Task: estimate the GGA-PBEsol result for intermetallic RhNi<sub>2</sub>Zn<sub>3</sub> (#123).
Answer: bulk modulus 181 GPa

Task: estimate the mBEEF result for intermetallic Ti<sub>3</sub>Cu<sub>2</sub> (#139).
Answer: energy of formation -0.09 eV/atom

Q: What does GGA-PBEsol give for HfNbC (hafnium niobium carbide) (#160)?
A: The bulk modulus is 185 GPa.

Task: estimate the r²SCAN result for Na<sub>3</sub>LiSn<sub>2</sub>O<sub>6</sub> (sodium lithium tin oxide) (#1).
Answer: density 4.064 g/cm³, mean distance to the nearest neighbour 2.050 Å, lattice constant a 5.725 Å, lattice constant b 5.979 Å, lattice constant c 6.012 Å and mean distance from Na to its 5 nearest neighbours 2.345 Å